According to r2SCAN on r2SCAN+rVV10 geometries, a surface Hf atom (bonded to 5 F and 2 O, and to Cl of the adsorbate; 1.1 Å below the adsorbate-free surface's top heavy atom) beside intact adsorbed AlCl3 on fluorinated m-HfO2(-111) slab with 18.3 F atoms per nm² of surface (at a coverage of 0.76/nm²) (remark: the surface is metastable, as it has a lower form; a bond of the surface opens) has a Bader charge of Hf (ground state) of 2.78 e.